When the gas-phase reaction MoEt6 + H2O → MoEt5(OH) + C2H6 is calculated with ωB97M-V//PBE0-D3(BJ) (remark: not checked against measurements), the ΔrH(298 K) is -133.8 kJ mol⁻¹, the ΔGr at 298 K and 1 bar is -133 kJ mol⁻¹, the ΔGr at 500 K and 1 bar is -135 kJ mol⁻¹ and the ΔGr at 700 K and 1 bar is -136 kJ mol⁻¹. When the gas-phase reaction HfCpCl3 → HfCl3 + Cp is calculated with r2SCAN+rVV10//PBE0-D3(BJ) (remark: not checked against measurements), the heat of reaction, ΔH, at 298 K is 418.5 kJ mol⁻¹. When the vapor-phase conversion of TaCl5 and AlI3 into TaCl4I and AlClI2 by exchange of ligands is calculated with ωB97M-V//ωB97X-D3(BJ) (remark: not checked against measurements), the reaction enthalpy ΔHr (298 K) is 5.1 kJ mol⁻¹, the Gibbs free energy of reaction at 100 °C and 1 bar is -2.2 kJ mol⁻¹, the Gibbs free energy of reaction at 200 °C and 1 bar is -4.2 kJ mol⁻¹, the Gibbs free energy of reaction at 300 °C and 1 bar is -6.2 kJ mol⁻¹ and the Gibbs free energy of reaction at 400 °C and 1 bar is -8.2 kJ mol⁻¹. When the gas-phase reaction cyclo[CH(SiI3)CHCHCHCH] → cyclo[CHCHCHCHCHI] + SiI2 is calculated with RPBE//PBE0-D3(BJ) (remark: not checked against measurements), the heat of reaction, ΔH, at 298 K is 209.3 kJ mol⁻¹. When the gas-phase reaction Bi(vinyl)3 → BiH(vinyl)2 + C2H2 is calculated with r2SCAN-D4//PBE0-D3(BJ) (remark: not checked against measurements), the ΔrH(298 K) is 163.1 kJ mol⁻¹. When the gas-phase reaction SiI3CH2CHCH2 → CH2CHCH2I + SiI2 is calculated with rev-vdW-DF2//PBE0-D3(BJ) (remark: not checked against measurements), the heat of reaction, ΔH, at 298 K is 229.3 kJ mol⁻¹. We ran CCSD(T)//PBE0-D3(BJ) on the gas-phase reaction HF → F + H (remark: not checked against measurements) and found that its heat of reaction, ΔH, at 298 K is 566.2 kJ mol⁻¹. When vapor-phase HCHO addition to MoO2I2 producing Mo(HCOO)(OH)I2 is calculated with r2SCAN-D4//ωB97X-D3(BJ) (remark: not checked against measurements), the reaction enthalpy ΔHr (298 K) is -24.4 kJ mol⁻¹. We ran r2SCAN-D4//ωB97X-D3(BJ) on the gas-phase insertion reaction of SiH2 with MoOCl3 giving MoO(SiH2Cl)Cl2 (remark: the same calculation in ωB97M-V missed its lab check on transition metals' reaction enthalpies) and found that its reaction enthalpy ΔHr (298 K) is -267.4 kJ mol⁻¹. When the gas-phase reaction Si(OMe)4 + HF → SiF(OMe)3 + MeOH is calculated with PBE0-D3(BJ) (remark: not checked against measurements), the ΔrH(298 K) is -35.0 kJ mol⁻¹ and the reaction entropy at a temperature of 298 K and a pressure of 1 bar is 26 J/(mol K). When the gas-phase abstraction Rh(cod)Cp + OH → Rh(cyclo[CH2CH2CHCHCH2CHCHCH])Cp + H2O (cod: 1,5-cyclooctadiene) is calculated with r2SCAN-D4//ωB97X-D3(BJ) (remark: the same calculation in ωB97M-V missed its lab check on transition metals' reaction enthalpies), the reaction enthalpy ΔHr (298 K) is -126.5 kJ mol⁻¹. When the gas-phase reaction Al(MeCp)I2 → AlI2 + MeCp is calculated with CCSD(T)//PBE0-D3(BJ) (remark: not checked against measurements), the heat of reaction, ΔH, at 298 K is 320.8 kJ mol⁻¹. We ran RPBE//PBE0-D3(BJ) on the gas-phase reaction Ru(dmpd)2 → Ru(dmpd) + dmpd (dmpd: 2,4-dimethylpentadienyl) (remark: not checked against measurements) and found that its heat of reaction, ΔH, at 298 K is 339.7 kJ mol⁻¹. When the gas-phase reaction RuF4 → RuF3 + F is calculated with PBE0-D3(BJ) (remark: not checked against measurements), the heat of reaction, ΔH, at 298 K is 341.7 kJ mol⁻¹ and the entropy change on reaction at a temperature of 298 K and a pressure of 1 bar is 141 J/(mol K). When the gas-phase reaction W(CH3)6 → W(CH3)5 + CH3 is calculated with rev-vdW-DF2//PBE0-D3(BJ), the heat of reaction, ΔH, at 298 K is 163.9 kJ mol⁻¹. We ran CCSD(T)//PBE0-D3(BJ) on the gas-phase reaction HfEt4 + H2S → HfEt3(SH) + C2H6 (remark: not checked against measurements) and found that its ΔrH(298 K) is -154.2 kJ mol⁻¹. When the gas-phase reaction In(Me-amd)3 + H2O → In(OH)(Me-amd)2 + HMe-amd (Me-amd: N,N'-dimethylacetamidinato) is calculated with ωB97M(2)//PBE0-D3(BJ) (remark: not checked against measurements), the ΔrH(298 K) is 35.5 kJ mol⁻¹. When the gas-phase reaction Zn(C2H5)I → ZnHI + C2H4 is calculated with PBE0-D3(BJ) (remark: not checked against measurements), the heat of reaction, ΔH, at 298 K is 121.3 kJ mol⁻¹ and the entropy change on reaction at a temperature of 298 K and a pressure of 1 bar is 134 J/(mol K). When the vapor-phase conversion of TaBr5 and SiH2Cl2 into TaBr4Cl and SiH2BrCl by exchange of ligands is calculated with PBE0-D3(BJ)//ωB97X-D3(BJ) (remark: not checked against measurements), the reaction enthalpy ΔHr (298 K) is 2.1 kJ mol⁻¹. When the gas-phase reaction Co(MeCp)(C2H4)2 + H2 → CoH(C2H4)2 + MeCpH is calculated with r2SCAN-D4//PBE0-D3(BJ) (remark: not checked against measurements; a ground state's spin is unsure), the ΔrH(298 K) is 184.7 kJ mol⁻¹. We ran CCSD(T)//PBE0-D3(BJ) on the gas-phase reaction WOI → WO + I (remark: not checked against measurements; spin-orbit coupling is treated only roughly; a ground state's spin is unsure) and found that its heat of reaction, ΔH, at 298 K is 291.7 kJ mol⁻¹. We ran rev-vdW-DF2//PBE0-D3(BJ) on the gas-phase reaction WCl4 → WCl3 + Cl and found that its heat of reaction, ΔH, at 298 K is 387.3 kJ mol⁻¹. We ran ωB97M-V//PBE0-D3(BJ) on the gas-phase reaction CoCp2 + NH3 → CoCp(NH2) + CpH (remark: not checked against measurements; unsure, as CCSD(T) disagrees; a ground state's spin is unsure) and found that its ΔrH(298 K) is 120.1 kJ mol⁻¹, its ΔGr at 298 K and 1 bar is 103 kJ mol⁻¹, its ΔGr at 500 K and 1 bar is 91 kJ mol⁻¹ and its ΔGr at 700 K and 1 bar is 78 kJ mol⁻¹. We ran PBE0-D3(BJ)//ωB97X-D3(BJ) on the reaction of SiH(CH3)3 with HI to form SiI(CH3)3 and H2 in the gas phase and found that its reaction enthalpy ΔHr (298 K) is -89.6 kJ mol⁻¹.